{"compound": "tetragonal O4PdScY", "space_group": "I4mm", "method": "PBE", "mean atomic volume [Å^3/atom]": 12.4}
{"compound": "AuCuSn2", "space_group": "P-3m1", "system": "-1.5% uniaxial strain along [1-100]", "method": "PET-OMAD-S (machine-learned potential)", "mean atomic volume [Å^3/atom]": 20.2}
{"compound": "trigonal AlGa3In2N6", "space_group": "P3m1", "method": "PET-MAD-S 1.6 (machine-learned potential)", "G_Hill [GPa]": 84.55, "E_Hill [GPa]": 218.2, "elastic tensor component C11 [GPa]": 293.8, "elastic tensor component C12 [GPa]": 119.7, "elastic tensor component C13 [GPa]": 97.42, "elastic tensor component C33 [GPa]": 345.4}
{"compound": "NaYSe2", "space_group": "R-3m", "method": "MACE-MPA-0+D3(BJ) (machine-learned potential)", "formation energy from the elements [eV per atom]": -1.78}
{"compound": "cubic MgNi2Sn", "space_group": "Fm-3m", "method": "PET-OMat-S (machine-learned potential)", "G_Hill [GPa]": 46.39, "E_Hill [GPa]": 122.4, "elastic tensor component C11 [GPa]": 141.0, "elastic tensor component C12 [GPa]": 98.28, "elastic tensor component C44 [GPa]": 77.44, "VRH Poisson's ratio": 0.319}
{"compound": "trigonal ordered SnCd2Se1.5Te1.5", "space_group": "P3m1", "method": "LDA", "mean atomic volume [Å^3/atom]": 32.5}
{"compound": "1T-tin diselenide", "space_group": "P-3m1", "method": "GW (G0W0@PBEsol)", "calculated Eg^dir [eV]": 1.266, "expt.": "smallest direct gap 1.62 eV (CdI2 type, single crystal, 300 K, forbidden direct transitions, optical absorption edge)"}
{"compound": "hexagonal AgAl", "space_group": "P-6m2", "system": "+1.6% uniaxial strain parallel to [0001]", "method": "SevenNet-0 (machine-learned potential)", "remark": "without LO-TO splitting", "highest-frequency Γ mode without LO–TO splitting [1/cm]": 233}